First-principles data

crystal; symmetry; system; theory; density of states within about 0.2 eV of the Fermi energy [states/eV per atom]; spin polarization near the Fermi level [%]; largest local spin magnetic moment μ_spin [Bohr magnetons]
Ti3Co5Al2; P4/mmm; (001) biaxial strain, ε = +1.2%; r2SCAN; 0.355; 82.83; 1.328